According to rVV10+U, Na2MnF6 (space group Fm-3m) has a calculated VBM–CBM gap of 3.49 eV.

According to HSE06@PBE, ordered Cd₀.₇₅Hg₀.₂₅Te (space group #215) (P = 2 GPa) has a calculated VBM–CBM gap of 1.17 eV. When Cd0.75Hg0.25Te (alloy, F-43m) is measured, the optical gap is 1.03 eV (film, electrodeposited, annealed at 300 C, optical absorption).